Simulation summary

Calculations on the gas-phase reaction SiHCl3 + NH3 → SiCl3(NH2) + H2 with r2SCAN-D4//PBE0-D3(BJ) yield an enthalpy change of the reaction at 298 K of -62.3 kJ/mol.
Calculations on a Ga atom (bonded to 4 O; 3.81 Å from the defect) at interstitial H (charge -1; as H on metal; nearest metals Zn at 1.7 Å, In at 2.1 Å, Zn at 2.9 Å, In at 2.9 Å and Ga at 3.3 Å) in a-InGaZnO4 (low density, 4.75 g/cc) with r²SCAN (remark: such values missed their lab check; a learned potential made the glass; usually not the lowest form at this charge) yield a ⁷¹Ga quadrupolar coupling constant C_Q of -20.5 MHz and a quadrupolar asymmetry parameter η_Q of 0.40.
With HSE06 on r2SCAN geometries, we obtain for an O atom (neighbours Ga at 1.81 Å (which has 4 O), Zn at 1.89 Å (3 O), Zn at 1.96 Å (4 O); 3.1 Å from the defect) at an O vacancy (charge +1; the missing O was bonded to 2 Ga and 1 Zn; nearest metals Zn at 1.9 Å, Ga at 2.1 Å, Ga at 2.3 Å, Ga at 3.5 Å and Zn at 3.8 Å) in amorphous Ga-Zn oxide (Ga:Zn = 2:1) (remark: a learned potential made the glass; this form is never the stable one in HSE06) an atomic s spin population ρ_s in the PAW sphere of 0.006 electrons and an α minus β p-electron population in the atom's PAW sphere of 0.047 electrons.
With optB88-vdW//rev-vdW-DF2, we obtain for the surface reaction (CH3)3CN* + O* ⟶ CH3C(CH2)(CH3)N* + OH* on the Mo(110) slab (remark: the same calculation in rev-vdW-DF2 missed its lab check) an E_a relative to separately adsorbed reactants of 1.66 eV.
Calculations on interstitial Cu in HfZrO4 (space group Cmmm) with r²SCAN (remark: the spin is unsure; a lower state may be missing) yield a number of unpaired electrons (q = +2) of 1, a number of unpaired electrons (q = +1) of 0.0 and an on-site magnetic moment of Cu in the +2 charge state, integrated over the PAW sphere of 0.60 μ_B.
With r2SCAN+rVV10, we obtain for polar orthorhombic (Pca21) HfO2 with La on 12.5% of the cation sites, Ge on 6.25% of the cation sites and compensating vacancies on 3.12% of the O sites (stress-free, one quasi-random Hf26La4Ge2O62 cell) (remark: not checked against measurements; the polar phase is strongly distorted) an a-axis lattice constant of 5.310 Å, a lattice constant b of 5.114 Å and a lattice constant c of 5.097 Å.
With r2SCAN with a full core hole, we obtain for an O atom (neighbours Ga at 1.80 Å (which has 4 O), Ga at 1.85 Å (4 O), Zn at 2.06 Å (4 O); 3.22 Å from the defect) at an O vacancy (charge +2; the missing O was bonded to 2 Ga and 1 Zn; nearest metals Ga at 1.8 Å, Zn at 2.0 Å, Ga at 2.7 Å, Zn at 3.0 Å and Zn at 3.5 Å) in amorphous InGaZnO_x (In/Ga/Zn molar ratio 1/3/6) (remark: such values missed their lab check; a learned potential made the glass; includes a lasting rearrangement of the glass) a ΔE_onset (O K-edge XAS, relative to the same atom without the defect) of -0.76 eV and an O K-edge XAS spectral centroid relative to that of the same atom in the absence of the defect of -0.19 eV.
Calculations on the decomposition of surface-bound SiHN(CH3)2 to surface-bound SiN(CH3)2 and hydrogen adatom on W(110) with rev-vdW-DF2 (remark: not checked against measurements) yield an energy change of the surface reaction, each species adsorbed on its own of -0.41 eV.
Calculations on the gas-phase dissociative ionization e⁻ + MoO2Cl(NEtMe) → MoOCl(NEtMe)⁺ + O + 2 e⁻ with B2GP-PLYP-D3(BJ)//ωB97X-D3(BJ) (remark: not checked against measurements; spin-contaminated) yield a thermodynamic threshold (T = 0 K) of 14.26 eV.
Calculations on SiF4 adsorbed on Si-terminated ZrSi2(021) (axes c < a < b) with detailed balance with unit sticking on rev-vdW-DF2 (remark: this method missed its lab check on binding energies) yield a base-10 logarithm of the desorption rate constant in s⁻¹ at 200 °C of 13.1, a base-10 logarithm of the desorption rate constant in s⁻¹ at 300 °C of 13.3 and a base-10 logarithm of the desorption rate constant in s⁻¹ at 400 °C of 13.4.
With B3LYP-D4/C-PCM, we obtain for the aqueous cleavage of the Ga-O bond of Ga(OH)2(H2O)-OSn(OH)3 (a cluster model of an oxide of In, Ga, Zn or Sn, such as IGZO or ITO) by H2O2 (keeping its O-O bond) (extra explicit waters: 3, etchant: 1 M, path: new group binds to the metal first) (remark: this method missed its lab check; the metal has fewer neighbors than in many solids, so may react far more easily than its film; the metal may hold too few waters; ωB97M-V's barriers on metals are below measured ones; forms with a further bridge, which can be much lower, were left out) a Gibbs free energy increase at 25 °C between the two points that define the ωB97M-V barrier of 60.4 kJ/mol.
With r²SCAN, we obtain for the recoil ejection of O from the surface of amorphous SiO2 with 4.1 Si-CH3 per nm² (O atom 1.86 Å below the topmost atom, with 2 O-Si bonds to the surface, recoil along the outward surface normal, 1.45 nm² cell, 0 K) (remark: a learned potential made the glass; on a coarse k-mesh that may miss the band edges) a calculated band gap E_g of the slab prior to recoil of 6.20 eV.
Calculations on an Ar interstitial (Ar(i)) in diamond cubic elemental silicon (1 × 10²⁰ neutral defects per cubic centimeter) with PBEsol (partly with r2SCAN force constants) + T-matrix and Boltzmann transport (remark: the same calculation in r2SCAN missed its lab check) yield a lattice thermal conductivity at 300 K with defect scattering from force-constant changes only (defect mass neglected) of 90.9 W/(m·K).
Calculations on H trapped at a vacancy of Al in RuAl (space group Pm-3m) with r²SCAN (remark: not checked against measurements; the lone vacancy reconstructs, with one Ru atom moved from its own site to a site of Al) yield a log₁₀ c_v for 50% H trapping at 100 °C (c_v in vacancies per host atom) of -8.2, a log₁₀ c_v for 50% H trapping at 400 °C (c_v in vacancies per host atom) of -4.6 and a log₁₀ c_v for 50% H trapping at 800 °C (c_v in vacancies per host atom) of -2.9.
Calculations on the gas-phase reaction Ru(CO)4(PF3) → Ru(CO)3(PF3) + CO with a collision-limit estimate on PBE0-D3(BJ) (remark: not checked against measurements) yield a log10 of the upper limit to the high-pressure-limit rate constant (s⁻¹) at 200 °C of 0.9, a log10 of the upper limit to the high-pressure-limit rate constant (s⁻¹) at 300 °C of 3.8 and a log10 of the upper limit to the high-pressure-limit rate constant (s⁻¹) at 400 °C of 5.8.
With harmonic transition-state theory on rev-vdW-DF2, we obtain for the decomposition of surface-bound AlH3 to surface-bound AlH2 and hydrogen adatom on Rh(111) (remark: this method missed its lab check on barriers; a bond is so stretched that an adsorbate may be little more than its pieces) a log10 k_b (s⁻¹ per site, unit coverages) at 300 °C of 12.5.
With CCSD(T)//ωB97X-D3(BJ), we obtain for the formation of the GeBr2⁺/H⁻ ion pair in electron collisions with free GeHBr2 molecules (remark: not checked against measurements) a thermodynamic threshold (T = 0 K) of 10.30 eV.
Calculations on perovskite CaTiO3 with 1 Sc and 1 Ta both substituting for Ti per 8 formula units (zero-stress geometry in P1, lowest-energy atomic arrangement found, axes chosen so that a_pc ≤ b_pc ≤ c_pc) with GGA-PBEsol (remark: not checked against measurements; the cell is polar, so this may be a frozen ferroelectric's response; includes local shifts around the defects) yield a P_ionic from formal oxidation states of 7.3 μC/cm2.
Calculations on the gas-phase ligand exchange MoF6 + BH3 → MoHF5 + BH2F with transition-state theory with Eckart tunneling on PBE0-D3(BJ)//ωB97X-D3(BJ) (remark: not checked against measurements) yield a log10 of the bimolecular rate constant in cm³/(molecule·s) at 100 °C (high-pressure limit) of -15.6, a log10 of the bimolecular rate constant in cm³/(molecule·s) at 200 °C (high-pressure limit) of -14.9, a log10 of the bimolecular rate constant in cm³/(molecule·s) at 300 °C (high-pressure limit) of -14.4 and a log10 of the bimolecular rate constant in cm³/(molecule·s) at 400 °C (high-pressure limit) of -14.0.
With RPBE//r2SCAN+rVV10, we obtain for the reaction Cl(g) → Cl(surface) on initially bare β-Si3N4(10-10), after adsorbing 1.5 Cl per nm² (1.32 nm² cell) (remark: not checked against measurements; a rebuilt layer, which a real surface needn't reach) a mean ΔE_rxn from zero up to this coverage of -4.28 eV.
Calculations on an O atom (bonded to 1 In and 2 Ga; 2.78 Å from the defect) at an O vacancy (charge +2; the missing O was bonded to 2 Ga and 1 Zn; nearest metals Zn at 2.2 Å, Ga at 2.3 Å, Ga at 2.3 Å, Ga at 3.0 Å and Ga at 3.2 Å) in amorphous InGaZnO_x (In/Ga/Zn molar ratio 1/2/1) with HSE06 on r2SCAN geometries (remark: such values missed their lab check; a learned potential made the glass) yield a C_Q (e²qQ/h) of ¹⁷O of 3.83 MHz.
With PW6B95-D3(BJ)//ωB97X-D3(BJ), we obtain for the gas-phase ligand exchange Ir(C2H4)2Cp + Al(CH3)3 → Ir(C2H4)2(CH3) + Al(CH3)2Cp (remark: not checked against measurements) a ΔH of reaction at 298 K of 140.2 kJ/mol.
With PBEsol ΔSCF on r2SCAN geometries, we obtain for a Si atom (bonded to 5 O at 1.71 to 1.90 Å and 1 N at 1.98 Å; bonded to the added O; 2.1 Å into the amorphous SiO2 from the electrode's outer plane) at interstitial O (2.0 Å into the amorphous SiO2 from the electrode's outer plane) in a stack of amorphous SiO2 between TiN(001) electrodes with 1.7 more O per nm² (remark: atoms' shifts narrowly missed their lab check; one small model of the interface; the frozen core made Si's shifts 12% too large in test molecules) an E_B(Si 2p, with defect) − E_B(Si 2p, same atom without defect) of -0.18 eV, an initial-state component of the Si 2p CLS vs. the same atom in the defect-free cell of -0.03 eV and a final-state term of ΔE_B(Si 2p) relative to the same atom in the defect-free model of -0.15 eV.
With PBEsol on rescaled r2SCAN geometries, we obtain for an unsupported 0.18-nm-thick nanosheet with (100) faces, made of Cu (copper) (space group Fm-3m) (1 monolayer, 300 K, transport along [001]) (remark: not checked against measurements) a ballistic conductance per unit width for a Fermi level shift of -0.2 eV of 3.18 G₀/nm, a ballistic conductance per unit width for a Fermi level shift of -0.1 eV of 3.14 G₀/nm, a ballistic conductance per unit width for a Fermi level shift of +0.1 eV of 3.23 G₀/nm and a ballistic conductance per unit width for a Fermi level shift of +0.2 eV of 3.28 G₀/nm.
With r2SCAN+rVV10//rev-vdW-DF2, we obtain for solid Sn2(OiPr)2Cl2 (molecular solid crystallizing in P21/c, primitive cell containing 2 formula units) (remark: the same calculation in rev-vdW-DF2 missed its lab check on differences between like compounds; melting and decomposition are ignored; the molecule's bonding changes as it leaves the crystal) a log10 vapour pressure (Pa) at 25 °C of -5.8, a log10 vapour pressure (Pa) at 125 °C of 0.2, a log10 vapour pressure (Pa) at 175 °C of 2.2, a log10 vapour pressure (Pa) at 225 °C of 3.8 and a T_subl at p_sat = 1 Torr of 447 K.
With r²SCAN, we obtain for Te replacing C (Te(C)) in 4H-carborundum (2a site, CN = 4 (Si), d_avg = 1.89 Å) (remark: this charge state isn't settled) a QTAIM charge of the Te atom with the defect in the +2 charge state of -1.36 e and a QTAIM charge of the Te atom with the defect in the 0 charge state of -1.33 e.
With r2SCAN+rVV10//rev-vdW-DF2, we obtain for CNH adsorbed on N-terminated ε-TaN(10-11) (remark: the same calculation in rev-vdW-DF2 missed its lab check) an E_form (ref. CH4(g), NH3(g), H2(g)) of 0.68 eV.
Calculations on the gas-phase dissociative electron attachment e⁻ + HfCl2(OH)2 → HfCl2(OH)⁻ + OH with PBE0-D3(BJ)//ωB97X-D3(BJ) (remark: not checked against measurements) yield a thermodynamic threshold (T = 0 K) of 4.62 eV.
Calculations on wurtzite AlN doped with 4.17% Gd on the cation sites (stress-free, Al46Gd2N48 SQS supercell, one configuration, monodomain) with HSE06 (remark: not checked against measurements) yield a piezoelectric stress constant e33 of 1.57 C/m2, a piezoelectric stress constant e31 of -0.61 C/m2, a piezoelectric stress constant e15 of -0.35 C/m2 and a thin-film piezoelectric stress constant e31,f (clamped) of -1.11 C/m2.
Calculations on the elementary step HI* → H* + I* over the silicon-terminated (10-11) facet of hexagonal MoSi2 with harmonic transition-state theory on RPBE//rev-vdW-DF2 yield a log10(k_1/s⁻¹), forward step, T = 200 °C of 11.1, a log10(k_1/s⁻¹), forward step, T = 300 °C of 11.2, a log10(k_1/s⁻¹), forward step, T = 400 °C of 11.3 and a log10 of the reactive sticking coefficient at 300 °C of -4.3.
Calculations on EtNH2 adsorbed on bare anatase TiO2(101) (adsorbed as the whole molecule, 0.86 per square nanometre) with r2SCAN+rVV10 yield a shortest bond from adsorbate N to surface Ti of 2.27 Å, a largest change in C-N bond length on adsorption of 0.017 Å and a largest change in C-H bond length on adsorption of -0.010 Å.
With CCSD(T)//ωB97X-D3(BJ), we obtain for the gas-phase dissociative electron attachment e⁻ + InCl2I → InClI + Cl⁻ (remark: not checked against measurements) a thermodynamic threshold (T = 0 K) of 0.11 eV.